Calculated properties

At the HSE06 level, a free-standing 2D crystal of Ga2SeS shows a calculated band gap of 3.17 eV.
At the PBE+D3(BJ) level, a free-standing 2D crystal of SnS2 (bilayer, parallel stacking, S over S) shows an ionization energy of 6.74 eV.
At the PBE level, orthorhombic ZnCdTi2C2Se2 in Pmm2, No. 25 (superlattice with a 2 + 2 repeat) shows a volume of 18.9 Å³/atom.
At the LDA level, a sheet of HfS2 (two layers, turned 180°, S over Hf) shows a binding energy of the two layers of 0.170 J/m².
At the PBE level, WC-type NbN in P-6m2, No. 187 shows a density of states within about 0.4 eV of the Fermi level of 0.131 states/eV per atom.
At the PET-OMat-S (machine-learned potential) level, tetragonal SrCaFe2O4 in P4/mmm, No. 123 (superlattice with a 1 + 1 repeat) shows an elastic constant C44 of 27.06 GPa, a Poisson's ratio (Hill average) of 0.271, a longitudinal speed of sound in a polycrystal of 5.995 km/s, a transverse speed of sound in a polycrystal of 3.362 km/s and an elastic Debye temperature of 467.0 K.
According to PBE, orthorhombic YAlGe in Cmcm, No. 63 has an energy of formation of -0.67 eV/atom.
According to SCAN, a sheet of PtSeTe (two layers, parallel, Te over Te) has a density of states within about 0.2 eV of the Fermi level of 0.200 states/eV per atom.
At the PBEsol level, hexagonal ThAg2 in P6/mmm, No. 191 shows a density of states within about 0.4 eV of the Fermi level of 0.684 states/eV per atom, a shear modulus (Hill average) of 40.84 GPa, a Young's modulus (Hill average) of 107.6 GPa, an elastic constant C11 of 178.2 GPa, an elastic constant C12 of 83.80 GPa and an elastic constant C13 of 63.86 GPa.
According to SevenNet-l3i5 (machine-learned potential), Mn2Cu2Cd2AlIn in P4mm (1 + 1 superlattice) has a bulk modulus of 81 GPa.
At the LDA level, a free-standing 2D crystal of MoSeTe (two monolayers stacked with a 180° twist, tellurium above molybdenum) (remark: doubtful) shows an ionization energy of 5.52 eV.
According to PBE+D3(BJ), a sheet of In2GaSe4 (two layers, parallel, Se over Se) (remark: doubtful) has a work function of 4.13 eV.
According to PBE, tetragonal FeMo in P4/nmm, No. 129 (superlattice with a 2 + 2 repeat) (remark: not the ground state) has a density of states within about 0.4 eV of the Fermi level of 0.983 states/eV per atom, a spin polarisation near the Fermi level of 13.42 %, a largest spin moment on one atom of 2.172 μB, a Drude plasma energy (mean over directions) of 5.334 eV, a Drude plasma energy (in the basal plane) of 5.315 eV and a Drude plasma energy (along c) of 5.371 eV.
According to optB88-vdW, cubic Y3GaC in Pm-3m, No. 221 has an energy of formation of -0.57 eV/atom.
At the PBE level, BaNiPdAs2 in P2/m (2 + 2 superlattice) shows a density of states within about 0.4 eV of the Fermi level of 0.676 states/eV per atom.
At the MACE-MPA-0 (machine-learned potential) level, rhombohedral MgZnSnSiO6 in R3, No. 146 (superlattice with a 2 + 2 repeat) shows an energy of formation of -2.18 eV/atom.